First-principles data

Compound, Symmetry, System, Functional, Remark, Result
SiFI3 adspecies on the Si termination of tetragonal MoSi2(112), -, -, RPBE//rev-vdW-DF2, the same calculation in rev-vdW-DF2 missed its lab check on binding energies; an adsorbate has partly split, "ΔG_ads (harmonic approximation, 200 °C, 10 Pa) 0.61 eV; ΔG_ads (harmonic approximation, 300 °C, 10 Pa) 0.85 eV; ΔG_ads (harmonic approximation, 400 °C, 10 Pa) 1.10 eV"
the gas-phase ion-pair formation e⁻ + MoMe6 → MoMe5⁺ (rearranged) + CH3⁻ + e⁻, -, -, PBE0-D3(BJ)//ωB97X-D3(BJ), not checked against measurements, thermodynamic threshold energy at 0 K 7.30 eV
Ta, Im-3m, "freestanding 1.17-nm-thick (110)-oriented thin film, 5 ML, T = 300 K, I ∥ [1-1-1]", r2SCAN, not checked against measurements, Sharvin conductance per unit width with EF shifted by -0.2 eV 22.2 G₀/nm; Sharvin conductance per unit width with EF shifted by -0.1 eV 19.9 G₀/nm; Sharvin conductance per unit width with EF shifted by +0.1 eV 18.8 G₀/nm; Sharvin conductance per unit width with EF shifted by +0.2 eV 19.2 G₀/nm
AlN (10-10) face with all top aluminum sites singly occupied by NH2 and all top nitrogen sites singly occupied by hydrogen, -, "C atom (in C2H5Al; bonded to 2 H, C and Al) of the adsorbed product of the step N-H* + N-AlEt2* → (N)2AlEt* + C2H6 (earlier: AlEt3 monomer binds at N-H and loses Et as C2H6), coverage = 1.08/nm2", r2SCAN ΔSCF on r2SCAN+rVV10 geometries, not checked against measurements; the product may have lower forms, "C 1s binding energy shift relative to C bonded to 2 H, C and Al in gas-phase triethylaluminum -1.42 eV; initial-state part of the C 1s shift (relative to C bonded to 2 H, C and Al in gaseous AlEt3) -0.39 eV; final-state (screening) part of the C 1s shift (relative to C bonded to 2 H, C and Al in gaseous AlEt3) -1.03 eV"
Pd2Si, P-62m, "bound O–vacancy pair, with the vacancy on the Si site,, the lowest of the inequivalent Si sites, O next to 1 Si, host Si displaced off the lattice sites", r2SCAN, -, "ħω_min of the three O normal modes (frozen host) 20 meV; O LVM energy (middle of 3 modes, fixed host) 20 meV; energy of the highest of the three local vibrational modes of O in a frozen host lattice 72 meV"
low-density a-InGaZnO4 model with ρ = 5.53 g·cm⁻³, -, "Zn atom (bonded to 4 O; to 5 O without the defect; 3.78 Å from the defect) at an O vacancy (charge +2; the missing O was bonded to 2 In and 1 Ga; nearest metals In at 2.4 Å, In at 2.5 Å, Ga at 2.9 Å, Ga at 3.0 Å and Zn at 3.1 Å)", LAK on r2SCAN geometries, such values missed their lab check; a learned potential made the glass, C_Q (e²qQ/h) of ⁶⁷Zn -22.3 MHz
amorphous HfO2 with 6.7 OH/nm², -, "reaction O-H* + HfCp(NMe2)3 → O-Hf(C5H5)(NMe2)2* + HNMe2 (HfCp(NMe2)3 = (cyclopentadienyl)tris(dimethylamido)hafnium) at a full inhibitor layer of trichloro(propyl)silane (bound by Si(nPr)Cl3 + H* → SiC3H7Cl2* + HCl; 2.5 per nm²), 1.19 nm² supercell", ωB97M-V//r2SCAN+rVV10, not checked against measurements; one patch of a glass that a learned potential made, E(separated products) − E(separated reactants) 1.12 eV
AlSb, -, B at the Sb position (B_Sb), HSE06, a further charge may be stable, most positive stable charge state 0.00 e; lowest charge state that is stable -2 e
the gas-phase dissociative ionization e⁻ + InH2(NHMe) → InH2 + NHMe⁺ (rearranged) + 2 e⁻, -, -, B2GP-PLYP-D3(BJ)//ωB97X-D3(BJ), not checked against measurements, thermodynamic threshold energy at 0 K 8.95 eV
bixbyite In2O3, Ia-3, "interstitial N, in the lowest form on its migration path", r2SCAN, a rival form or path lies close; not checked against measurements, "lowest of the three principal elastic dipole components, charge +3, Fermi level pinned to the VBM (positive = lattice dilation) 16.2 eV; elastic dipole tensor, middle principal component, q = +3, EF at VBM, positive if the defect expands the lattice 18.5 eV; P1 in the +3 charge state for EF = Ev (elastic dipole principal values ordered P1 ≥ P2 ≥ P3, positive for dilatation of the crystal) 20.7 eV"
wurtzite ZnO with 4.17% Mg on the cation sublattice, -, "stress-free, Zn46Mg2O48 SQS supercell, one configuration", r2SCAN+rVV10, -, effective number of nearest neighbors of Zn 4.0; average bond distance of Zn to its bonded neighbors 1.967 Å; effective number of nearest neighbors of Mg 4.0; average bond distance of Mg to its bonded neighbors 1.957 Å; effective number of nearest neighbors of O 4.0; average bond distance of O to its bonded neighbors 1.967 Å
Fe single atom on suspended monolayer h-BN with a single V_N defect, -, "at its adsorption site for approach from above, sheet supercell of 71 atoms", HSE06+rVV10 on r2SCAN+rVV10 geometries, -, HOMO energy relative to the vacuum level on the atom's side -4.25 eV; LUMO energy relative to the vacuum level on the atom's side -2.44 eV